Simulation summary

## InAlSnCl6 (Pna21)
HSEsol results
V/N: 34.1 A^3/atom

## K4Na4O(O2)3 (P-6m2)
r²SCAN results
V/N: 15.6 A^3/atom